We ran rev-vdW-DF2//r2SCAN+rVV10 on the reaction O-H* + Ru(chd)(CO)3 → O-Ru(CO)3(chd·H)* (Ru(chd)(CO)3 = tricarbonyl(1,3-cyclohexadiene)ruthenium) at a full inhibitor layer of acetic acid (bound by AcOH + OH* → C2H3O2* + H2O; 3.4 per nm²), less one molecule per cell, on a-SiO2 with a surface OH coverage of 4.1 per nm² (in-plane cell area 1.45 nm²) (remark: not checked against measurements; an unconfirmed saddle; one patch of a glass that a learned potential made; the slab has a lower form) and found that its transition-state energy (relative to the separated reactants) is 0.91 eV, its activation barrier (from the adsorbed state) is 1.47 eV and its shift of the transition-state energy by the inhibitor (inhibited less uninhibited surface, each at its best site) is 0.95 eV.